r²SCAN run on LaNiSn2 (Cmcm) finished: principal EFG component V_zz at the La site = 3.99 ×10²¹ V/m², EFG asymmetry parameter η at the La site = 0.78, La quadrupolar coupling magnitude = 19.9 MHz, highest La NQR frequency = 3.98 MHz, principal EFG component V_zz at the Ni site = -1.06 ×10²¹ V/m², EFG asymmetry parameter η at the Ni site = 0.03
r²SCAN run on SrCaAg₂Zn₂ (No. 164) finished: bare plasma frequency ω_pl = 5.39 eV, RMS Fermi velocity = 7.09 ×10⁵ m/s, ρ_0λ product = 13.4 ×10⁻¹⁶ Ω m², min. plasma freq. = 3.06 eV, maximum Drude plasma frequency = 6.23 eV, ρ × λ (best axis) = 10.4 ×10⁻¹⁶ Ω m²
r²SCAN run on Ca3Ag4In7 (C2/m) finished: volume = 24.0 Å^3/atom
r2SCAN+rVV10 run on HfZrS₄ (No. 12) finished: volume = 23.1 Å^3/atom